compound; space group; method; result
Ti2V5Mo2; C2/m; DFT (r2SCAN); "average Bader charge of Ti 0.89 e; average Bader charge of V 0.00 e; average Bader charge of Mo -0.90 e"
USr2F8; C2/m; r2SCAN+U; "average Bader charge of Sr 1.74 e; average Bader charge of U 2.91 e; average Bader charge of F -0.80 e"
Al4NiMnY2; Amm2; DFT (r2SCAN); "average Bader charge of Y 1.55 e; average Bader charge of Mn -1.63 e; average Bader charge of Ni -2.54 e; average Bader charge of Al 0.27 e"
NH4Ge3O8B; P-1; DFT (r2SCAN); "average Bader charge of N -1.17 e; average Bader charge of H 0.51 e; average Bader charge of Ge 2.52 e; average Bader charge of B 2.44 e; average Bader charge of O -1.36 e"
Al2Cu5Pd; Pbam; DFT (r2SCAN); "average Bader charge of Pd -1.31 e; average Bader charge of Cu -0.40 e; average Bader charge of Al 1.65 e"
Rh5ZrAs; P4/mmm; DFT (r2SCAN); "average Bader charge of Zr 1.78 e; average Bader charge of Rh -0.37 e; average Bader charge of As 0.09 e"
ZrScCuSe4; Imma; DFT (r2SCAN); "average Bader charge of Cu 0.50 e; average Bader charge of Sc 1.79 e; average Bader charge of Zr 2.04 e; average Bader charge of Se -1.08 e"
Rh6NiFe3; P21/m; DFT (r2SCAN); "average Bader charge of Fe 0.69 e; average Bader charge of Ni 0.15 e; average Bader charge of Rh -0.37 e"
Zn2Pt8Sb; C2/m; DFT (r2SCAN); "average Bader charge of Pt -0.31 e; average Bader charge of Zn 0.75 e; average Bader charge of Sb 1.01 e"
chalcopyrite zinc tin diarsenide; -; r2SCAN+rVV10; "average Bader charge of Zn 0.58 e; average Bader charge of Sn 0.82 e; average Bader charge of As -0.70 e"
C13H11N3O; P-1; r2SCAN+rVV10; "average Bader charge of C 0.31 e; average Bader charge of H 0.11 e; average Bader charge of O -1.26 e; average Bader charge of N -1.31 e"
TiLaSb3; Pbcm; r2SCAN+rVV10; "average Bader charge of La 1.50 e; average Bader charge of Ti 1.23 e; average Bader charge of Sb -0.91 e"